Computed values

DFT-r2SCAN run on InP in F-43m, As on In's site at the P core of the 30° Shockley partial, Burgers vector 1/6⟨112⟩, line along ⟨110⟩, glide plane (111), core structure: glide set, with its core atoms paired along the line, one defect per 16.7 Å of line (remark: not checked against measurements) finished: ε(+2/+1) − E_VBM in the bulk = 0.32 eV, ε(+1/0) − E_VBM in the bulk = 0.64 eV
DFT-r2SCAN run on Si in Fd-3m, interstitial hafnium atom at a 90° Shockley partial dislocation, Burgers vector 1/6⟨112⟩, line along ⟨110⟩, glide plane (111), core structure: glide set, with the single-period reconstruction, one defect per 15.4 Å of line (remark: not checked against measurements) finished: (+2/+1) transition level above the bulk valence band maximum for the defect at the dislocation core = 0.13 eV, (+1/0) transition level above the bulk valence band maximum for the defect at the dislocation core = 0.36 eV, ε(+1/0) − E_VBM in the bulk = 0.63 eV, ε(0/-1) − E_VBM in the bulk = 0.72 eV
DFT-r2SCAN run on AlN in P6_3mc, Se replacing N at a mixed edge–screw threading dislocation with an a+c Burgers vector, Burgers vector 1/3⟨11-23⟩, line along [0001], glide plane (1-100), lowest core structure found, one defect per 10.0 Å of line (remark: not checked against measurements) finished: (+1/0) transition level above the bulk valence band maximum for the defect at the dislocation core = 2.02 eV, (0/-1) transition level above the bulk valence band maximum for the defect at the dislocation core = 2.74 eV, ε(+1/0) − E_VBM in the bulk = 4.60 eV
DFT-r2SCAN run on GaAs in F-43m, Cu_Ga at the Ga core of the vacancy-type Frank partial dislocation, Burgers vector 1/3⟨111⟩, line along ⟨110⟩, fault plane (111), lowest core structure found, one defect per 16.0 Å of line (remark: not checked against measurements) finished: (0/-2) transition level above the bulk valence band maximum for the defect at the dislocation core = 0.61 eV, ε(+1/0) − E_VBM in the bulk = 0.01 eV, ε(0/-1) − E_VBM in the bulk = 0.12 eV, ε(-1/-2) − E_VBM in the bulk = 0.40 eV
HSE06 on r²SCAN geometries run on C in Fd-3m, Co_C at the 90° Shockley partial, Burgers vector 1/6⟨112⟩, line along ⟨110⟩, glide plane (111), core structure: glide set, with the double-period reconstruction, one defect per 10.1 Å of line (remark: not checked against measurements) finished: ε(0/-1) − E_VBM in the bulk = 3.27 eV, ε(-1/-2) − E_VBM in the bulk = 4.59 eV
DFT-r2SCAN run on SiC in F-43m, Cr_Si at the Si core of the 90° Shockley partial dislocation, Burgers vector 1/6⟨112⟩, line along ⟨110⟩, glide plane (111), core structure: glide set, with the double-period reconstruction, one defect per 12.3 Å of line (remark: not checked against measurements) finished: (+1/0) transition level above the bulk valence band maximum for the defect at the dislocation core = 1.21 eV, (0/-1) transition level above the bulk valence band maximum for the defect at the dislocation core = 1.54 eV, ε(+1/0) − E_VBM in the bulk = 0.07 eV